Simulation summary

formula & system & functional & remark & ²⁷Al isotropic hyperfine coupling constant [MHz] & ²⁷Al dipolar hyperfine coupling b (A$_∥$ = a$_{iso}$ + 2b) [MHz] \\
\hline
2H-aluminum nitride & Sr$_\text{Al}$, charge +1, spin 1, about Cs symmetry, nucleus: Al with 4 N at 1.85 to 1.90 Å, 1.9 Å from the atom with the most spin, mean of 4 alike & PBEsol on HSE06 geometries & the isotropic part lacks core polarization & -8.67 & 0.26 \\
alpha-aluminum oxide & Pb$_\text{Al}$, charge 0, spin 1/2, about C3 symmetry, nucleus: Al with 6 O at 1.82 to 1.99 Å, 2.95 Å from the atom with the most spin, mean of 3 alike & DD-PBE0 on HSE06 geometries & the isotropic part lacks core polarization & -4.45 & 0.35 \\